Computed values

Formula & Symmetry & Case & Theory & Remark & Result & observed \\
\hline
Ga$_2$S$_5$ & I4/m, #87 & - & PET-MAD-S 1.6+D3(BJ) (machine-learned potential) & - & lowest optical phonon at the zone centre (negative if imaginary) 69.85 cm⁻¹ & - \\
BaRh$_3$Al$_2$ & P6/mmm, #191 & - & PBEsol & - & lowest optical phonon at the zone centre (negative if imaginary) 40.97 cm⁻¹ & - \\
IrSF & P3m1 & at 2 GPa & rVV10 & - & lowest optical phonon at the zone centre (negative if imaginary) 232.5 cm⁻¹ & - \\
B$_2$Al$_4$AsSb$_5$ & P3m1, #156 & [0001], [1$\bar{1}$00] shear strain component = +2.25% & PBEsol & - & lowest optical phonon at the zone centre (negative if imaginary) 31.16 cm⁻¹ & - \\
ordered Hg$_{0.5}$Zn$_{0.5}$Se & I$\bar{4}$2d, #122 & under 4.5 GPa pressure & HISS & - & lowest optical phonon at the zone centre (negative if imaginary) 30.40 cm⁻¹ & - \\
manganese aluminum & Pm$\bar{3}$m, #221 & (110) in-plane biaxial strain of +1.6% & PBEsol & - & lowest optical phonon at the zone centre (negative if imaginary) 316.1 cm⁻¹ & - \\
calcium molybdate & P2/c, #13 & - & r2SCAN & - & lowest optical phonon at the zone centre (negative if imaginary) 81.23 cm⁻¹; mean electronic relative permittivity 3.890; long-wavelength refractive index (mean over directions) 1.972 & CaMoO4 (powellite, I41/a): refractive index 1.97 (at 589 nm, anisotropic crystal) \\
Cs$_2$GaF$_5$ & P4/mmm, #123 & - & HSE06 & - & lowest optical phonon at the zone centre (negative if imaginary) 47.99 cm⁻¹ & - \\
Be2Cd2ZnTe5 & R3m & - & HSE06 & - & lowest optical phonon at the zone centre (negative if imaginary) 27.26 cm⁻¹ & - \\
Ba$_4$Mg$_2$CuAuSn$_4$ & Imm2, #44 & - & PBEsol & - & lowest optical phonon at the zone centre (negative if imaginary) 40.88 cm⁻¹ & - \\
Ga$_5$N$_2$P$_2$Sb & R3m, #160 & - & PET-OMat-S (machine-learned potential) & - & lowest optical phonon at the zone centre (negative if imaginary) 41.16 cm⁻¹ & - \\
HfTe & I4$_1$md, #109 & [110], [001] shear strain component = +4.5% & r2SCAN & - & lowest optical phonon at the zone centre (negative if imaginary) 93.08 cm⁻¹ & - \\
SbB4P3As2 & R3m & at 6 GPa & r2SCAN & - & lowest optical phonon at the zone centre (negative if imaginary) 44.27 cm⁻¹ & - \\
CaAu$_2$Si$_2$ & I4/mmm, #139 & - & r2SCAN & doubtful & lowest optical phonon at the zone centre (negative if imaginary) 45.58 cm⁻¹ & - \\
GaAlB$_2$N$_4$ & R3m, #160 & (0001) in-plane biaxial strain of +0.5% & PBEsol & - & lowest optical phonon at the zone centre (negative if imaginary) 122.1 cm⁻¹; mean lattice thermal conductivity at 300 K 23.01 W/(m K); lattice thermal conductivity across the c axis at 300 K 26.57 W/(m K); mean lattice thermal conductivity at 300 K with a single isotope of each element 23.63 W/(m K) & - \\
B$_2$PAs & P$\bar{4}$m2, #115 & (100) in-plane biaxial strain of -1.5% & GFN1-xTB (tight binding) & - & lowest optical phonon at the zone centre (negative if imaginary) 215.9 cm⁻¹ & - \\